Computed values

1. reduced-density amorphous InGaZnO4 (ρ = 5.24 g cm⁻³), Zn atom (bonded to 4 O; 2.50 Å from the defect) at an O vacancy holding two H (charge +2; as one H on metal and a hydroxyl; the missing O was bonded to 2 Ga and 1 Zn; nearest metals Ga at 1.7 Å, Ga at 1.9 Å, In at 4.0 Å, Ga at 4.0 Å and Zn at 4.2 Å): r²SCAN (remark: not checked against measurements; a learned potential made the glass; without the cell's charged background, about 0.2 eV higher per unit of positive charge; with the core hole its sign may differ) initial-state chemical shift of the Zn 1s binding energy from its mean in the defect-free film 0.10 eV, Zn 1s binding energy shift in the initial-state approximation, relative to the same atom without the defect 0.10 eV